{"compound": "a C dangling bond (backed by three Si, a C adatom over a second-layer C) near the interface of SiO2 on the polar faces of 4H-SiC", "system": "0.5 Å into the amorphous SiO2 from interface 1, the Si face, (0001), of 4H-SiC against SiO2, total charge 0, reaction: C• + HF → C-F + H", "method": "HISS", "remark": "one path at one site in one model; the released atom ends up bonded, not free; an end point may not be fully relaxed; not checked against measurements", "final-state energy on the reaction path, measured from the unreacted neutral dangling bond and isolated HF [eV]": -0.74}